Simulation summary

According to transition-state theory on r²SCAN+rVV10, the reaction O-H* + BuCHCH2 → O-(BuCHCH2·H)* (BuCHCH2 = 1-hexene) on methylated amorphous SiO2 (a model of SiOCH), with 2.8 Si-CH3 and 1.4 OH per nm² (1.45 nm² cell, gas at 10 Pa) (remark: this method missed its lab check on sticking probabilities; one patch of a glass that a learned potential made; the slab may have a lower form) has a log10 of the net rate per site in s⁻¹ at 150 °C, ignoring competing reactions of -15.2, a log10 of the net rate per site in s⁻¹ at 250 °C, ignoring competing reactions of -12.5, a log10 of the net rate per site in s⁻¹ at 350 °C, ignoring competing reactions of -10.7 and a log10 of the net rate per site in s⁻¹ at 450 °C, ignoring competing reactions of -9.4.